Simulation summary

orthorhombic IrCo6Pt5 (Cmmm, No. 65) by SevenNet-l3i5 (machine-learned potential) => G_H 84.19 GPa, VRH Young's modulus 223.1 GPa, ν (Hill average) 0.325, longitudinal sound speed in the polycrystalline material 4.547 km/s, v_t (polycrystal) 2.316 km/s, Debye temperature (elastic) 325.2 K
triclinic BiSb3P4Te4 (P1, No. 1) by DFT (LDA) => G_H 12.37 GPa, VRH Young's modulus 31.38 GPa, ν (Hill average) 0.269
orthorhombic Co2Cu3Al3 (Pmmm, No. 47) by PET-OMat-S (machine-learned potential) => G_H 42.80 GPa, VRH Young's modulus 116.5 GPa, ν (Hill average) 0.361, longitudinal sound speed in the polycrystalline material 5.476 km/s, v_t (polycrystal) 2.552 km/s, Debye temperature (elastic) 370.6 K
LiCoFeO3 (C2) by PET-OMat-S (machine-learned potential) => G_H 69.70 GPa, VRH Young's modulus 181.1 GPa, highest Gamma-point phonon wavenumber of the calculated cell 771.4 cm⁻¹, ν (Hill average) 0.299, longitudinal sound speed in the polycrystalline material 6.899 km/s, v_t (polycrystal) 3.695 km/s
rhombohedral LaCo12B6 (R-3m, No. 166) by DFT (r2SCAN) (remark: doubtful) => G_H 122.2 GPa, VRH Young's modulus 307.8 GPa, second-order elastic constant C11 370.4 GPa, second-order elastic constant C12 146.7 GPa, second-order elastic constant C13 121.4 GPa, second-order elastic constant C33 395.6 GPa
trigonal LiScSe2 (P3m1, No. 156) by PET-OMat-S (machine-learned potential) => G_H 10.62 GPa, VRH Young's modulus 29.38 GPa, second-order elastic constant C11 85.96 GPa, second-order elastic constant C12 25.13 GPa, second-order elastic constant C13 22.49 GPa, second-order elastic constant C33 69.63 GPa
orthorhombic Cd2MnPN4 (Fmm2, No. 42) by DFT-PBEsol => G_H 62.50 GPa, VRH Young's modulus 166.5 GPa, highest Gamma-point phonon wavenumber of the calculated cell 843.3 cm⁻¹, largest atomic spin magnetic moment 3.184 μB, ν (Hill average) 0.332, longitudinal sound speed in the polycrystalline material 6.316 km/s
tetragonal MgCdTe2 (P-4m2, No. 115) by DFT (r2SCAN) => G_H 13.76 GPa, VRH Young's modulus 36.90 GPa, second-order elastic constant C11 61.31 GPa, second-order elastic constant C12 22.43 GPa, second-order elastic constant C13 33.12 GPa
MoCo2Pt (I4/mmm) by EAM (force field) (remark: doubtful) => G_H 36.89 GPa, VRH Young's modulus 103.6 GPa, ν (Hill average) 0.404, longitudinal sound speed in the polycrystalline material 4.210 km/s, v_t (polycrystal) 1.687 km/s, Debye temperature (elastic) 241.4 K
monoclinic iridium(III) iodide (C2/m, No. 12) by r²SCAN+rVV10 => G_H 13.65 GPa, VRH Young's modulus 34.34 GPa, ν (Hill average) 0.258
rhombohedral V2Se3SH2 (R3m, No. 160) by PET-OMAD-S+D3(BJ) (machine-learned potential) (remark: doubtful: it relaxed to a cell whose proportions differ from the given one's by over 8%) => G_H 43.45 GPa, VRH Young's modulus 109.5 GPa, highest Gamma-point phonon wavenumber of the calculated cell 1372 cm⁻¹, energy relative to the Pm ordering 0.149 meV per atom, ν (Hill average) 0.260
Mg5Pt3 (Cmmm) by PET-MAD-S 1.6 (machine-learned potential) => G_H 34.68 GPa, VRH Young's modulus 92.02 GPa, ν (Hill average) 0.327, longitudinal sound speed in the polycrystalline material 3.891 km/s, v_t (polycrystal) 1.974 km/s, Debye temperature (elastic) 258.8 K
rhombohedral MgHg3S4 (R3m, No. 160) by PET-OMAD-S (machine-learned potential) => G_H 14.50 GPa, VRH Young's modulus 40.14 GPa, second-order elastic constant C11 83.16 GPa, second-order elastic constant C12 48.66 GPa, second-order elastic constant C13 42.40 GPa, second-order elastic constant C33 86.47 GPa
tetragonal MgPt6Ga (P4/mmm, No. 123) by MACE-MPA-0 (machine-learned potential) => G_H 64.97 GPa, VRH Young's modulus 174.9 GPa, second-order elastic constant C11 238.8 GPa, second-order elastic constant C12 164.3 GPa, second-order elastic constant C13 162.8 GPa, second-order elastic constant C33 243.6 GPa
CoAg3 (Pm-3m) by EAM (force field) => G_H 46.58 GPa, VRH Young's modulus 124.4 GPa, second-order elastic constant C11 161.7 GPa, second-order elastic constant C12 108.3 GPa, second-order elastic constant C44 67.58 GPa, ν (Hill average) 0.336
tetragonal PtPd6Cd (P4/mmm, No. 123) by PET-OMat-S (machine-learned potential) => G_H 42.42 GPa, VRH Young's modulus 116.7 GPa, second-order elastic constant C11 184.9 GPa, second-order elastic constant C12 142.4 GPa, second-order elastic constant C13 140.1 GPa, second-order elastic constant C33 188.2 GPa
monoclinic Se2F (C2/m, No. 12) by SevenNet-l3i5+D3(BJ) (machine-learned potential) => G_H 8.03 GPa, VRH Young's modulus 22.26 GPa, ν (Hill average) 0.387
rhombohedral rubidium germanium chloride (R-3, No. 148) by PET-OMat-S (machine-learned potential) => G_H 1.28 GPa, VRH Young's modulus 3.48 GPa, second-order elastic constant C11 5.21 GPa, second-order elastic constant C12 3.57 GPa, second-order elastic constant C13 3.32 GPa, second-order elastic constant C33 6.09 GPa
tetragonal NbNO5 (P4/nmm, No. 129) by PET-MAD-S 1.6 (machine-learned potential) => G_H 78.84 GPa, VRH Young's modulus 199.3 GPa, second-order elastic constant C11 395.6 GPa, second-order elastic constant C12 85.54 GPa, second-order elastic constant C13 49.34 GPa, second-order elastic constant C33 192.9 GPa
tetragonal SbB4N5 (I-4, No. 82), same cell size and shape as AlB4N5 by SevenNet-l3i5 (machine-learned potential) => G_H 160.8 GPa, VRH Young's modulus 429.4 GPa, second-order elastic constant C11 571.0 GPa, second-order elastic constant C12 337.1 GPa, second-order elastic constant C13 365.5 GPa, second-order elastic constant C33 636.8 GPa
tetragonal Fe5IrSi2 (P-4m2, No. 115) by SevenNet-l3i5 (machine-learned potential) => G_H 56.12 GPa, VRH Young's modulus 157.7 GPa, second-order elastic constant C11 420.1 GPa, second-order elastic constant C12 163.9 GPa, second-order elastic constant C13 251.6 GPa, second-order elastic constant C33 307.1 GPa
Mn23B6 (Fm-3m), at 1.5 GPa by SevenNet-l3i5 (machine-learned potential) => G_H 112.4 GPa, VRH Young's modulus 295.6 GPa, second-order elastic constant C11 391.7 GPa, second-order elastic constant C12 203.0 GPa, second-order elastic constant C44 126.4 GPa, ν (Hill average) 0.315
orthorhombic Li2MgI4 (Cmmm, No. 65) by PET-OMAD-S+D3(BJ) (machine-learned potential) => G_H 15.80 GPa, VRH Young's modulus 38.58 GPa, ν (Hill average) 0.221, longitudinal sound speed in the polycrystalline material 3.032 km/s, v_t (polycrystal) 1.815 km/s, Debye temperature (elastic) 199.3 K
orthorhombic V11Ni (Immm, No. 71) by PET-OMat-S (machine-learned potential) => G_H 33.07 GPa, VRH Young's modulus 93.41 GPa, ν (Hill average) 0.412, longitudinal sound speed in the polycrystalline material 5.838 km/s, v_t (polycrystal) 2.256 km/s, Debye temperature (elastic) 322.4 K
trigonal Cd4STe3 (P3m1, No. 156) by PET-OMat-S (machine-learned potential) => G_H 13.41 GPa, VRH Young's modulus 35.93 GPa, second-order elastic constant C11 55.36 GPa, second-order elastic constant C12 30.15 GPa, second-order elastic constant C13 25.04 GPa, second-order elastic constant C33 64.32 GPa
rhombohedral Ga4Te2SeS (R3m, No. 160) by rVV10 => G_H 16.77 GPa, VRH Young's modulus 42.31 GPa, second-order elastic constant C11 76.22 GPa, second-order elastic constant C12 21.18 GPa, second-order elastic constant C13 14.09 GPa
Rh4Pt6NiRu (P-1) by PET-OMat-S (machine-learned potential) => G_H 95.51 GPa, VRH Young's modulus 253.1 GPa, ν (Hill average) 0.325, longitudinal sound speed in the polycrystalline material 4.722 km/s, v_t (polycrystal) 2.403 km/s, Debye temperature (elastic) 328.2 K
orthorhombic Ru3Pt2PdNi6 (Pmm2, No. 25) by SevenNet-l3i5 (machine-learned potential) => G_H 70.90 GPa, VRH Young's modulus 192.1 GPa, ν (Hill average) 0.355, longitudinal sound speed in the polycrystalline material 5.059 km/s, v_t (polycrystal) 2.398 km/s, Debye temperature (elastic) 342.2 K
Pb2SnSi3C6 (P1) by SevenNet-l3i5 (machine-learned potential) => G_H 33.82 GPa, VRH Young's modulus 91.56 GPa, ν (Hill average) 0.354, longitudinal sound speed in the polycrystalline material 4.788 km/s, v_t (polycrystal) 2.278 km/s, Debye temperature (elastic) 311.9 K
LaErAg2Si2 (P-3m1) by PET-OMat-S (machine-learned potential) => G_H 44.21 GPa, VRH Young's modulus 112.0 GPa, second-order elastic constant C11 162.2 GPa, second-order elastic constant C12 59.93 GPa, second-order elastic constant C13 51.92 GPa, second-order elastic constant C33 94.66 GPa
tetragonal Ni4In3 (I4/mmm, No. 139) by MACE-MPA-0 (machine-learned potential) (remark: doubtful: it relaxed to a cell whose proportions differ from the given one's by over 8%) => G_H 18.89 GPa, VRH Young's modulus 53.28 GPa, second-order elastic constant C11 108.2 GPa, second-order elastic constant C12 101.8 GPa, second-order elastic constant C13 91.53 GPa, second-order elastic constant C33 106.0 GPa
triclinic C18H10Cl2O2Se2 (P-1, No. 2) by MACE-MPA-0+D3(BJ) (machine-learned potential) => G_H 5.44 GPa, VRH Young's modulus 14.83 GPa, ν (Hill average) 0.363